Calculated properties

Formula	Symmetry	Functional	Surface energy γ [J/m²]
Cu2 O4 Si1 (1 0 1) surface	I41/amd	r2SCAN+U	1.30
Mn1 Rh2 Si1 (2 1 0) surface	Fm-3m	r2SCAN	1.98